low-cristobalite SiO2(101) with 4.9 single silanol groups per square nanometre, reaction O-Mn(EtCp)* + N2H4 → O-Mn(NHNH2)* + EtCpH (co-reactant's ligand exchange; following O-H* + Mn(EtCp)2 → O-Mn(EtCp)* + EtCpH; the grafted Mn is bonded to one O and one OH of the surface), 1.63 nm² surface cell by transition-state theory on HSE06-D3(BJ)//r2SCAN+rVV10 (remark: r2SCAN+rVV10 missed its lab check on barriers; the products lie above the transition state) -> log10 of the rate of crossing the barrier in s⁻¹ (from the gas at 1 Torr, per free site, 100 °C) -1.3, log10 of the rate of crossing the barrier in s⁻¹ (from the gas at 1 Torr, per free site, 200 °C) -0.9, log10 of the rate of crossing the barrier in s⁻¹ (from the gas at 1 Torr, per free site, 300 °C) -0.6, log10 of the rate of crossing the barrier in s⁻¹ (from the gas at 1 Torr, per free site, 400 °C) -0.4, log10 of the rate constant of crossing the barrier in s⁻¹ (from the adsorbed state, 100 °C) -0.6, log10 of the rate constant of crossing the barrier in s⁻¹ (from the adsorbed state, 200 °C) 2.1